Calculated properties

formula; symmetry; case; lab value; theory; remark; result
palladium platinum silicide (PdPt3Si8); Pm-3m, no. 221; -; -; SevenNet-l3i5 (machine-learned potential); -; "shear modulus (Hill average) 17.32 GPa; Young's modulus (Hill average) 50.12 GPa; elastic constant C11 174.4 GPa; elastic constant C12 148.6 GPa; elastic constant C44 21.09 GPa; Poisson's ratio (Hill average) 0.447"
titanium molybdenum germanide (TiMoGe); Pnma, no. 62; +2% strain along [010], no Poisson relaxation; -; TASK; -; density of states within about 0.4 eV of the Fermi level 0.464 states/eV per atom
manganese aluminum germanide (MnAlGe); Pmmn, no. 59; AFM ↑↓↑↓; MnAlGe (tetragonal, P4/nmm): density = 5.65 g/cm³; DFT-PBEsol; -; "lattice constant a 3.877 Å; lattice constant b 3.876 Å; lattice constant c 5.834 Å; density 5.854 g/cm³; mean distance to the nearest neighbour 2.513 Å"
barium yttrium germanide (BaYGe2); Cmcm, no. 63; -; -; DFT-r2SCAN; -; density of states within about 0.2 eV of the Fermi level 0.690 states/eV per atom
barium cobalt osmium oxide (Ba2CoOsO6); I4/mmm, no. 139; -; -; DFT-r2SCAN; not the ground state; "density of states within about 0.4 eV of the Fermi level 0.642 states/eV per atom; spin polarisation near the Fermi level 7.98 %; largest spin moment on one atom 2.778 μB"
ordered VSe0.25Te1.75; P3m1, no. 156; lattice parameters set to Mo4SeTe7 values; -; rSCAN; -; magnetic moment 0.33 μB/atom
aluminum telluride (Al2Te3); I4_1md, no. 109; -; -; DFT-HSE06; -; volume 35.9 Å³/atom
Y3Ta2N5O2; I4/mmm, no. 139; lattice parameters set to La3Ta2N5O2 values; -; SCAN; -; calculated smallest direct gap 0.916 eV
iron magnesium selenide (FeMgSe); P-3m1, no. 164; -; -; HSE06+D3(BJ); -; "density of states within about 0.2 eV of the Fermi level 0.233 states/eV per atom; spin polarisation near the Fermi level -30.88 %; largest spin moment on one atom 2.987 μB"
TiReS4; P-3m1; at 4 GPa; -; DFT-PBEsol; -; magnetic moment 0.00 μB/atom
copper zinc tin sulfide (Cu2ZnSnS4); I-4, no. 82; ε_biax = +0.8% in the (110) plane; -; DFT-PBEsol; -; "energy relative to the unstrained cell 0.962 meV/atom; mean in-plane stress, positive in tension 1.086 GPa"
SiC2N4; Pn-3m, no. 224; (001) plane strained biaxially by +3%, remaining dimensions unchanged; -; DFT-r2SCAN; doubtful; hole mass (harmonic mean over directions) 0.911 m_e
zinc blende BeTe; -; under uniaxial strain of -1.2% in the [110] direction; -; GLLB-SC; -; hole mass (harmonic mean over directions) 0.306 m_e
CS2; Cmce, no. 64; -; -; DFT (LDA); doubtful: it relaxed to a cell whose proportions differ from the given one's by over 8%; electron effective mass 0.57 m_e
Sr2Mo3O8; C2/m; on the lattice of Sr2Ti3O8; -; DFT-r2SCAN; doubtful: a control may not isolate what it is meant to, or may not be quite as described; "reflectance at 589 nm 17.56 %; refractive index at 589 nm 1.874; extinction coefficient at 589 nm 0.913; refractive index at 193 nm 2.109; extinction coefficient at 193 nm 1.000"
vanadium tin platinum sulfide (VSn2PtS8); P2/m, no. 10; under uniaxial strain of -2.4% in the [100] direction; -; r2SCAN+rVV10; -; magnetic moment 0.08 μB/atom